Calculated properties

crystal & space group & case & theory & remark & result & experimental value \\
\hline
LiCoCl3 & Cmc21 & - & HSE06+D3(BJ) & - & magnetic moment 0.60 μB/atom & - \\
K2SI3Br3 & Fmm2 & +0.8% biaxial strain in the (001) plane & PET-OMat-S (machine-learned potential) & - & V/N 37.0 Å3/atom & - \\
ZnGa2Se4 & Fd-3m & -4.5% uniaxial strain along [110], other dimensions held & HSE06 & - & mean nearest-neighbor separation 2.465 Å; shortest Ga–neighbor distance in the first coordination shell 2.536 Å; longest Ga–neighbour distance in the first coordination sphere 2.578 Å & - \\
PtBa$_{4}$OI$_{2}$ & P2/m, No. 10 & - & r2SCAN & - & electronic DOS in a window of about ±0.2 eV centered on the Fermi energy 0.427 states/eV per atom & - \\
ZnAg$_{2}$SiS$_{4}$ & I$\bar{4}$, No. 82 & - & HSE06 & - & cell length a 5.714 Å; unit cell dimension c 10.30 Å; ρ 4.319 g/cm3; mean nearest-neighbor separation 2.270 Å; shortest Zn–neighbor distance in the first coordination shell 2.352 Å; longest Zn–neighbour distance in the first coordination sphere 2.352 Å & ZnAg2SiS4 (monoclinic, Pc): density = 4.366 g/cm³ (calculated from X-ray cell) \\
Sr2RhFeGe2 & P-4m2 & - & SevenNet-0 (machine-learned potential) & - & formation energy from the elements -0.54 eV per atom & - \\
SnZrCu$_{4}$Se$_{6}$ & Cm, No. 8 & constrained to the Cu$_{4}$ZrSnS$_{6}$ lattice & HSE06 & - & calculated E$_{g}$ 0.00 eV & - \\
NbInBr$_{5}$ & Imma, No. 74 & - & SCAN+rVV10 & - & electronic DOS in a window of about ±0.4 eV centered on the Fermi energy 0.737 states/eV per atom & - \\
HgCd3S3Te & P3m1 & - & MACE-MPA-0 (machine-learned potential) & - & formation energy from the elements -0.45 eV per atom & - \\
SrTa2O6 & P-31m & +2.4% biaxial strain in the (10-10) plane & r2SCAN & doubtful & hole eff. mass (directional harmonic avg.) 4.579 mₑ & - \\
LaSnO2Br & I4mm & - & r2SCAN & - & formation energy from the elements -2.55 eV per atom & - \\
Pt$_{3}$Cu$_{2}$IrMo$_{2}$ & Pmm2, No. 25 & - & PBEsol & - & calculated E$_{g}$ 0.00 eV & - \\